Computed values

HSE06 predicts that Ti substituting for Pt (next to 2 Cu and 10 Pt) in Pt7Cu (space group Fm-3m) (1 in 28) has a N(E) within ~0.4 eV of E_F of 0.707 states/eV per atom.

HSE06+D3(BJ) gives P1 S9 Se2 Ta2 W4 (space group P1) (small pair separation) (remark: doubtful: it includes the strain energy of another functional's geometry) an energy of the pair relative to the two isolated defects of -0.764 eV.

PBEsol+DMFT gives Sc2 Ti1 Zn6(10-10) surface (space group P6/mmm) (19.2 Å slab) a largest long-lived d-shell local moment in the paramagnetic state of 0.659 Bohr magnetons, a largest equal-time local magnetic moment of any d shell of 1.873 Bohr magnetons and a m*/m_band of 1.263.

HSE06 gives the Vac_{Se}^{0} defect (next to 1 Cu, 2 Sc and 1 Zr) in Cu1 Sc1 Se4 Zr1 (space group Imma) (cell size N_atoms = 28) (remark: doubtful) a total spin moment per cell of 0.500 Bohr magnetons and a maximum local spin moment of 0.087 Bohr magnetons.

SCAN0 gives the Ca_{K} defect (site 1 of 2) in Ba1 I6 K2 Sn1 (space group R3) (substituted fraction x = 1/6) (remark: doubtful) a theoretical widest band gap in the vicinity of the Fermi level of 2.687 eV.

LDA gives Bi2 Hg1 Sn2(001) surface (space group P-1) (17.2 Å slab) a surface energy per unit area of 0.6 J m-2.

HISS gives the Ag_{Ti} defect in Hf1 Mo1 Si6 Ti1 (space group P2) (substituted fraction x = 1/4) a N(E) within ~0.4 eV of E_F of 0.228 states/eV per atom.

PBEsol gives Fe6 N2 Ni1 Pt1 (space group Fm-3m) (remark: doubtful: two programs disagree under PBEsol) a bulk modulus B of 226 GPa.

r2SCAN predicts that Bi substituting for Si in TiSi2 (space group P3212) (1 in 18) has a N(E) within ~0.4 eV of E_F of 0.368 states/eV per atom.

vdW-DF-cx gives Bi3 Fe3 O12 Pb1 Ti1 (space group P1) (remark: not the ground state) a maximum local spin moment of 3.974 Bohr magnetons.

PBEsol gives As3 In8 P5 (space group Cm) a Voigt–Reuss–Hill shear modulus of 30.07 GPa, an isotropic Young's modulus in the Voigt–Reuss–Hill (VRH) scheme of 77.73 GPa, an isotropic Poisson ratio (VRH) of 0.293 and a calculated Vickers hardness (empirical relation) of 4.540 GPa.

LDA predicts that Bi1 Ca1 Cl1 O2(001) surface (space group P21/m) (14.9 Å slab) has a theoretical E_g of 3.8 eV.